Calculated properties

IrNi2RuSi4 (Pm), at 6 GPa | DFT-PBEsol | theoretical band gap 0.00 eV
InTaO4 (Cmmm), on the lattice of InVO4 | PBEsol0 | theoretical band gap 5.01 eV
Ge5Si2C (P3m1), -0.5% biaxial strain in the (0001) plane | DFT (LDA) | theoretical band gap 0.00 eV
InGa₄Al₃N₈ (Cm) | DFT-PBEsol | theoretical band gap 1.77 eV
Y2Sc3N5 (R-3m) | PW91 | theoretical band gap 0.00 eV
rock-salt PbSe (Fm-3m), +3% uniaxial strain along [110], other dimensions held | GW (G0W0@PBEsol) | theoretical band gap 0.65 eV; vs experimental value: unstrained PbSe (halite, Fm-3m): band gap 0.27 eV
Cu₄Ag₂GaSn (Amm2), +2% biaxial strain in the (010) plane | DFT-PBEsol | theoretical band gap 0.00 eV
ZrBr₄ (P2/c), -1.5% biaxial strain in the (001) plane | HSE06@PBE | theoretical band gap 4.12 eV
GeC (P6₃/mmc) | rev-vdW-DF2 | theoretical band gap 0.38 eV
BiVSe₄ (Cmcm) | PBE+D3(BJ) | theoretical band gap 0.00 eV
TiNb2TaC4 (P2/m) | DFT (LDA) | theoretical band gap 0.00 eV
ZrSnGeSi3N8 (R3m), +2.4% uniaxial strain along [0001] | PBE0@PBE | theoretical band gap 2.64 eV
Ca₃NP (Pm3̄m) | GLLB-SC | theoretical band gap 2.43 eV
Zn₂PH (P6̄m2) | WC | theoretical band gap 0.00 eV
La₂GaAlO₆ (R3̄) | HSEsol | theoretical band gap 5.91 eV
tetragonal HfO₂, +1.5% uniaxial strain along [001] | DFT (LDA) | theoretical band gap 4.50 eV; vs experimental value: unstrained HfO2 (monoclinic, P21/c): band gap 5.8 eV